First-principles data

| compound | symmetry | case | method | remark | result |
|---|---|---|---|---|---|
| one Mg adatom at the A step of Pd(111), the step with a square microfacet | - | - | transition-state theory on PBEsol | the same calculation in r2SCAN+rVV10 missed its lab check on barriers; only a scale, as the barrier is under 3 kT | terrace hopping rate per path at 100 °C 2.6e+11 s⁻¹; terrace hopping rate per path at 250 °C 5.2e+11 s⁻¹; terrace hopping rate per path at 400 °C 7.6e+11 s⁻¹ |
| gaseous Co(OOH)(CO)3 | - | - | ωB97M-V//ωB97X-D3(BJ) | - | ground-state spin multiplicity 3 |
| gaseous SnH3(hmds)⁺ | - | doublet, cation of: (bis(trimethylsilyl)amido)trihydridotin | ωB97X-D3(BJ) | - | ZPVE 6.843 eV |
| clean rutile TiO2(110) | - | ordered monolayer of the alcohol C8H18O (R-OH → RO* + H*, R = octyl, H* on a surface anion) | optB88-vdW on rev-vdW-DF2 geometries | not checked against measurements; sensitive to the slab's thickness; a small difference, which magnifies errors; at one density or more, protons moved, so the layer isn't quite the equation's product | incremental reaction energy per added molecule (2.61 → 3.49 nm⁻², negative if exothermic) -2.5 eV; incremental reaction energy per added molecule (3.49 → 5.23 nm⁻², negative if exothermic) -1.1 eV |
| elementary step Ir(cyclo[C(CH2)CHCHCHCH])(CHD)* → Ir(CHD)* + cyclo[C(CH2)CHCHCHCH]* over Ir(100) | - | chd: 1,3-cyclohexadiene | harmonic transition-state theory on optB88-vdW//rev-vdW-DF2 | the same calculation in rev-vdW-DF2 missed its lab check on barriers; the barrier may be far too high, as the path may not begin at the reactant's lowest pose | 300 °C reverse rate constant per site at unit coverages, log10(k/s⁻¹) -1.3 |
| hydroxylated (010) surface of β-Ga2O3 with OH densities of 5.8 nm⁻² (terminal) and 5.8 nm⁻² (bridging) | - | O atom (in HOZn; bonded to H and Zn, and to Ga of the surface; accepting an H bond from O) of the adsorbed product of the step O-ZnEt* + H2O → O-Zn(OH)* + C2H6 (earlier: ZnEt2 binds at O-H and loses Et as C2H6), coverage 0.73 per nm² | HSE06 ΔSCF on r2SCAN+rVV10 geometries | not checked against measurements; the product may have lower forms | O 1s core-level shift with respect to O bound to 2 H atoms in gaseous H2O -2.57 eV |
| Ni(tmeda)Cl2 adsorbed on Al-terminated NiAl(100) | - | tmeda: tetramethylethylenediamine | rev-vdW-DF2 | this method missed its lab check on binding energies; some starts fell apart, so it may be short-lived | harmonic-oscillator adsorption free energy at 10 Pa, 200 °C -3.84 eV; harmonic-oscillator adsorption free energy at 10 Pa, 300 °C -3.56 eV; harmonic-oscillator adsorption free energy at 10 Pa, 400 °C -3.28 eV |
| amorphous oxide with a metal composition of In:Ga:Zn = 3:2:1 | - | O atom (of a hydroxyl; neighbours Ga at 1.98 Å (which has 4 O), In at 2.17 Å (6 O); H at 0.978 Å; 0.98 Å from the defect) at interstitial H (charge -1; as a hydroxyl; nearest metals Ga at 2.4 Å, In at 2.5 Å, In at 2.8 Å, In at 3.0 Å and In at 3.6 Å) | r2SCAN ΔSCF | a learned potential made the glass; it may ionize in a larger cell; metals trap two of the electrons, and in HSE06 such forms are almost never as stable as charge +1; without the cell's charged background, about 0.2 eV higher per unit of positive charge | oxygen 1s core-level binding energy minus its mean value in the film without defects 2.04 eV |
| near-interfacial V_O defect with one H atom added, a-HfO2 on a-Al2O3 | - | 0.1 Å into the amorphous Al2O3 from interface 1 | HSE06 hybrid DFT | one site in one model; a metastable level; this method missed its lab check | E_t − E_v (0/-1), a-HfO2 4.55 eV |
| (CH3)3CNH2 on the cymene-covered Ru(0001) surface (0.6 cymene nm⁻²) | - | 1.59 nm² cell, cymene: p-cymene | RPBE//rev-vdW-DF2 | the same calculation in rev-vdW-DF2 missed its lab check on clean surfaces | adsorption energy E_ads (negative = bound) -0.09 eV |
| HfO2(-111) (monoclinic, fluorinated, F coverage 18.3 nm⁻²) | - | surface F atom (bonded to Hf, and to Al of the adsorbate; 0.4 Å below the adsorbate-free surface's top heavy atom) beside reacted AlHMe2 (split into CH3Al (on F) and CH4 (with no bond to the surface)), coverage 0.76 per nm² | r2SCAN+rVV10 | the surface is metastable, as it has a lower form; other products may be lower | bond length d(F-Hf) 2.24 Å; r(F_surf–Al_ads) 1.73 Å |
| acetylacetone (enol) adsorbed on Pt(111), with a quarter layer of O in fcc hollows (2×2) | - | coverage 0.94 per nm², intact | r2SCAN+rVV10 | a bond of the surface opens | minimum O-Pt distance between adsorbate O and surface Pt 2.16 Å; minimum C-Pt distance between adsorbate C and surface Pt 2.09 Å; minimum C-O distance between adsorbate C and surface O 1.35 Å |
| Si0.5Ge0.5(100)-(2×1), with one H on each dimer atom | - | etch step (*Ge)(*Si)GeF2 + HF(g) → (*Ge)GeF3 + *SiH (HF breaking the Ge-Si back bond; once the site has reacted with 1 HF), at the Ge that starts bonded to F at 1.75, F at 1.77, Si at 2.39 and Ge at 2.43 Å, whose 2.39 Å bond breaks, 1.22 nm² cell | RPBE//r2SCAN+rVV10 | not checked against measurements; one random arrangement of the alloy | energy of adsorption before reaction (negative = favourable) -0.06 eV; product energy relative to the separated reactants 0.09 eV |
| monoclinic zirconia | - | Cl incorporated on the O sublattice next to F incorporated on the O sublattice, charge -1, spin 1/2, on the O site with 3 Zr at a mean 2.09 Å and the O site with 3 Zr at a mean 2.09 Å, about C1 symmetry | r2SCAN on HSE06 geometries | this charge is never the stable one | total net spin on chlorine atoms 0.01 electrons; total net spin on fluorine atoms 0.00 electrons; total net spin on oxygen atoms 0.29 electrons; total net spin on zirconium atoms 0.70 electrons |
| one additional C atom incorporated in an amorphous W2N matrix | - | in one cell, at the highest saddle of the easiest endless path, with nearby atoms W 1.97, W 2.05, W 2.13, W 2.13, W 2.13 Å away, without zero-point energy | PBEsol on rescaled r2SCAN geometries | not checked against measurements; the glass itself settled at a site, which makes this unsure; a most stable site has a host atom moved to another place, and a lower one may have been missed; for H in metallic glasses such barriers are mostly above the measured ones; a learned potential made the glass | diffusion activation energy E_D 3.09 eV |
| amorphous indium gallium zinc oxide (In:Ga:Zn = 10:1:1 in atomic ratio) with interstitial oxygen | - | at a site where it rests at charge 0 as a peroxide ion, with O bonded to In at 2.17 Å, In at 2.21 Å, and O bonded to In at 2.16 Å, In at 2.24 Å, Fermi level at the conduction band minimum, against ½O2 | HSE06 (relaxed in HSE06) | a learned potential made the glass; not checked against measurements, and a related check on crystals missed; one site in one model | defect formation energy, q = -1 0.79 eV; defect formation energy, q = -2 -0.05 eV |
| gaseous RuF(CO)4 | - | name: tetracarbonylfluororuthenium | binary-encounter-Bethe (BEB) theory on G0W0 levels//ωB97X-D3(BJ) | not checked against measurements | total electron ionization cross section at 50 eV 16.0 Å²; total electron ionization cross section at 70 eV 17.9 Å²; total electron ionization cross section at 100 eV 18.4 Å²; total electron ionization cross section at 200 eV 15.9 Å²; total electron ionization cross section at 500 eV 9.97 Å²; total electron ionization cross section at 1000 eV 6.22 Å² |
| amorphous In-Zn oxide (In:Zn = 5:1) | - | Zn atom (bonded to 5 O; to 4 O without the defect; 2.60 Å from the defect) at an O vacancy (charge +2; the missing O was bonded to 2 In and 1 Zn; nearest metals Zn at 2.1 Å, In at 2.5 Å, In at 2.5 Å, Zn at 2.6 Å and In at 3.4 Å) | HSE06 on r2SCAN geometries | such values missed their lab check; a learned potential made the glass | nuclear quadrupole coupling constant C_Q of ⁶⁷Zn -16.7 MHz |
| amorphous InGaO_x (In/Ga = 1/5) | - | O atom (bonded to 1 In and 2 Ga; to 2 Ga without the defect; 2.88 Å from the defect) at interstitial H (charge -1; as H on metal; nearest metals In at 1.8 Å, Ga at 2.5 Å, Ga at 2.7 Å, Ga at 2.9 Å and Ga at 3.0 Å) | HSE06 on r2SCAN geometries | such values missed their lab check; a learned potential made the glass; usually not the lowest form at this charge; the sign means little, as η is near 1 | NQCC C_Q for ¹⁷O -4.18 MHz |
| cubic ScAl | Pm-3m | Au incorporated on the Sc sublattice, rich limits set by the pure elements or spontaneous vacancies, ignoring other compounds | optB86b-vdW on r2SCAN geometries | not checked against measurements | dissolution energy of Au from bulk Au (Sc-rich) 0.33 eV; dissolution energy of Au from bulk Au (Al-rich) -0.62 eV |
| α-cristobalite SiO2(101) with 4.9 single silanols per nm² | - | reaction O-NbF4* + H2O → O-NbF3(OH)* + HF (co-reactant's ligand exchange; following O-H* + NbF5 → O-NbF4* + HF; the grafted Nb is bonded to one O and one OH of the surface), 1.63 nm² cell | r2SCAN+rVV10 | - | energy of the slab's highest occupied state with respect to vacuum after reaction and desorption of any gaseous byproduct -8.30 eV; E_LUMO − E_vac of the slab after reaction, with any gaseous byproduct removed -3.96 eV; outward dipole moment change Δμ per cell after the reaction step, relative to the surface before it, excluding any gas-phase product 0.11 e Å |
| Ta2AlC | P63/mmc | added Sn atom, having taken the site of one Al, which it pushed off | r2SCAN meta-GGA | - | Sn magnetic moment 0 μB; relaxation volume ΔV_rel 17.1 Å^3; d_min(Sn-Ta) 2.86 Å; d_min(Sn-Al) 3.10 Å |
| amorphous oxide with a metal composition of In:Ga:Zn = 3:1:1 | - | O atom (bonded to 2 In, 1 Ga and 1 Zn; to 2 In and 1 Ga without the defect; 2.43 Å from the defect) at an O vacancy with one H 2.9 Å away (charge -1; as H on metal; the missing O was bonded to 2 In, 1 Ga and 1 Zn; the metals nearest to the vacant site are In at 1.4 Å, Ga at 1.7 Å, In at 2.5 Å, Zn at 2.5 Å and In at 3.6 Å) | r2SCAN meta-GGA | not checked against measurements; a learned potential made the glass; metals trap two of the electrons, and in HSE06 such forms are almost never as stable as charge +1; without the cell's charged background, about 0.2 eV higher per unit of positive charge; with the core hole its sign may differ | initial-state O 1s core-level binding energy shift relative to the O average in the defect-free film 0.15 eV; O 1s binding energy shift without final-state effects, relative to the same atom in the absence of the defect 0.19 eV |
| gas-phase dissociation Pt(MeCp)HMe2 → PtHMe2 + MeCp | - | - | r2SCAN-D4//ωB97X-D3(BJ) | not checked against measurements | D_0 3.14 eV |